compound, symmetry, method, remark, magnetization M [μB per atom]
WNi4P2, P4_2/mnm, r2SCAN, -, 0.00
Ba2PdO2Cl2, I4/mmm, PBE, -, 0.00
FePdPt, P4/mmm, r2SCAN, -, 1.34
RbNaSn2, P2_1/c, r2SCAN, -, 0.00
Li2BaSrP2, P-3m1, r2SCAN, -, 0.00
h-MnInO3, P6_3cm, r2SCAN+U, the magnetic order is undecided, 0.27
Ag5Au3Hg4P8, P2/m, r2SCAN+rVV10, -, 0.00
RbCuF4, Cmcm, r2SCAN+rVV10, -, 0.00